Simulation summary

When the reaction HCOOH* → CHOH* + O* on Ru(0001) precovered with 1.3 dmpd per nm² (1.59 nm² cell, dmpd: 2,4-dimethylpentadienyl) is calculated with RPBE//rev-vdW-DF2, the ETS − EIS, with the adsorbed reactant as initial state is 0.88 eV.
We ran optB88-vdW//rev-vdW-DF2 on SiH3OC(CH3)(CHC(CH3)(O))* → acac* + SiH3* on Ir(100) (acac: acetylacetonate) (remark: the same calculation in rev-vdW-DF2 missed its lab check; a lower, chelated state may have been missed; the path may rise further; it probably has a faster way to split; only an estimate, as no saddle converged; a reactant or product has no intact minimum; further bonds break past the saddle) and found that its ETS − EIS, with the adsorbed reactant as initial state is 0.14 eV.
When the reaction SiH(CH3)3* → SiH(CH3)2* + CH3* on Mo(110) precovered with 10.7 O per nm² (1.12 nm² cell) is calculated with rev-vdW-DF2 (remark: this method missed its lab check on clean surfaces' barriers; the layer has a lower arrangement that the search missed; a lower path, on which other bonds change too, may exist; further bonds break past the saddle), the ETS − EIS, with the adsorbed reactant as initial state is 1.79 eV and the ETS relative to the gas-phase reactant is 0.61 eV.
We ran optB88-vdW//rev-vdW-DF2 on the conversion of adsorbed N2O to adsorbed NO plus adsorbed nitrogen on Rh(111) covered beforehand by 1.3 hfac per nm² (1.57 nm² cell, hfac: hexafluoroacetylacetonate) (remark: the same calculation in rev-vdW-DF2 missed its lab check on clean surfaces' barriers) and found that its ETS − EIS, with the adsorbed reactant as initial state is 0.27 eV, its activation barrier for the back reaction starting from separately adsorbed products is 2.09 eV and its ETS relative to the gas-phase reactant is -0.30 eV.
We ran rev-vdW-DF2 on the reaction C2H2* → CHC* + H* on Al-terminated NiAl(100) (remark: this method missed its lab check) and found that its ETS − EIS, with the adsorbed reactant as initial state is 1.39 eV and its ETS relative to the gas-phase reactant is -1.72 eV.
When the reaction Al(C2H5)(CH3)* → Al(C2H5)* + CH3* on Al-terminated D023-ZrAl3(110) is calculated with rev-vdW-DF2 (remark: this method missed its lab check; the top lies below the separated reactants or products), the ETS − EIS, with the adsorbed reactant as initial state is -0.02 eV.
We ran r²SCAN+rVV10//rev-vdW-DF2 on the reaction cyclo[CCHCHCHCH]* → CHCHCHCCH* on Co/Si-terminated CoSi2(110) (remark: the same calculation in rev-vdW-DF2 missed its lab check; the saddle is mainly another motion than the bond's breaking) and found that its ETS − EIS, with the adsorbed reactant as initial state is 1.10 eV.
When SiF2N(CH3)2* → N(CH3)2* + SiF2* on Si/Ti-terminated Ti5Si3(0001) is calculated with optB88-vdW//rev-vdW-DF2 (remark: the same calculation in rev-vdW-DF2 missed its lab check; the program warned about an electronic state; the barrier may be too low, as DFT didn't follow the whole path), the ETS − EIS, with the adsorbed reactant as initial state is 1.22 eV.
When *AlFI2 → *AlFI + *I on Ni2Al3(10-11) (Al-terminated) is calculated with RPBE//rev-vdW-DF2, the ETS − EIS, with the adsorbed reactant as initial state is 0.33 eV and the ETS relative to the gas-phase reactant is -1.62 eV.
We ran r²SCAN+rVV10//rev-vdW-DF2 on the reaction Al(CH3CH(CH2)CH3)Cl* → Al(CH3CH(CH2)CH3)* + Cl* on Al/Ru-terminated RuAl(110) (remark: the same calculation in rev-vdW-DF2 missed its lab check; the slab's lower magnetic state isn't used) and found that its ETS − EIS, with the adsorbed reactant as initial state is 0.25 eV.
We ran RPBE//rev-vdW-DF2 on the reaction Al(N(CH3)2)Cl* → Al(N(CH3)2)* + Cl* on Al/Cu-terminated η2-CuAl(001) (axes b < c < a) and found that its ETS − EIS, with the adsorbed reactant as initial state is 0.76 eV.
When the reaction COH* → CO* + H* on Si/Ti-terminated C54-TiSi2(131) (axes a < b < c) is calculated with RPBE//rev-vdW-DF2, the ETS − EIS, with the adsorbed reactant as initial state is 0.69 eV.
When SiH2Cl2* → SiH2Cl* + Cl* over Si-terminated Mo3Si(110) in the presence of 3.7 N(CH3)2 per nm² (slab area 1.35 × 10⁻¹⁴ cm² per cell) is calculated with optB88-vdW//rev-vdW-DF2 (remark: the same calculation in rev-vdW-DF2 missed its lab check on clean surfaces' barriers; the layer rearranges into a higher form than its reference, and a lower one may exist; the search may have missed a lower arrangement of the layer), the ETS − EIS, with the adsorbed reactant as initial state is 0.46 eV, the activation barrier for the back reaction starting from separately adsorbed products is 0.51 eV, the ETS relative to the gas-phase reactant is -0.80 eV and the ΔETS relative to the clean surface (gas-phase reference for both) is 0.31 eV.
We ran rev-vdW-DF2 on the elementary step Al(CH3)Cl2* + * → Al(CH3)Cl* + Cl* on Co(0001) (remark: this method missed its lab check; a bond is so stretched that an adsorbate may be little more than its pieces; further bonds break past the saddle) and found that its ETS − EIS, with the adsorbed reactant as initial state is 0.01 eV.
We ran optB88-vdW//rev-vdW-DF2 on the reaction Si(CH3)2(CHCH2)* → Si(CH3)(CHCH2)* + CH3* on Al/Cu-terminated θ-CuAl2(101) (remark: the same calculation in rev-vdW-DF2 missed its lab check) and found that its ETS − EIS, with the adsorbed reactant as initial state is 0.97 eV.
When the reaction Hf(CH3O)(MeCp)2(CH3)(NH2)* → Hf(CH3O)(MeCp)2(CH3)(NH)* + H* on Hf/N-terminated HfN(100) is calculated with RPBE//rev-vdW-DF2 (remark: DFT didn't follow the whole path), the ETS − EIS, with the adsorbed reactant as initial state is 1.15 eV.